Compound, System, Method, Remark, ⟨d⟩ of the stretching bonds [Å], Bond-projected interatomic force constant in Cartesian coordinates [eV/Å²]
amorphous SiO₂ with 4.1 OH/nm², "band of the C-H stretch of CH2 bonded to C and N (the 2nd highest in wavenumber of 3 such; one mode per cell) at the reacting site after the step O-H* + SiMe3(NC4H8) → O-SiMe2(NC4H8)* + CH4, 1.5 nm² cell", r2SCAN+rVV10, "one small patch, and a learned potential made the glass; the product may have lower forms", 1.096, 29.0